Simulation summary

| Crystal | Symmetry | Method | Unsigned longitudinal piezoelectric modulus d in the c direction [pC/N] |
|---|---|---|---|
| LiSrPO₄ | P31c, #159 | r2SCAN, for one domain at 0 K | 0.3 |
| Sc2O3 | Pna21 | r2SCAN, for one domain at 0 K | 22.3 |
| Li₂MgTiO₄ | Pc, #7 | r2SCAN, for one domain at 0 K | 32.7 |
| LiAl₃O₄(OH)₂ | R3m, #160 | r2SCAN, for one domain at 0 K | 24.9 |
| Sr₂Nb₂O₇ | Cmc2₁, #36 | r2SCAN, for one domain at 0 K | 24.3 |
| B4 MgS | - | r2SCAN+rVV10, for one domain at 0 K | 13.8 |
| wurtzite CuCl | P63mc | r2SCAN, for one domain at 0 K | 16.7 |
| LiBaMgGaS₄ | I4̄, #82 | r2SCAN, for one domain at 0 K | 0.0 |